Calculated properties

crystal	symmetry	case	theory	acceptor emission bandwidth at RT [eV]	Huang-Rhys factor of the defect
CuZn14Al9V8N32	P1, #1	lithium incorporated on the zinc sublattice	the study of a defect (r2SCAN, along one configuration coordinate)	0.36	3.2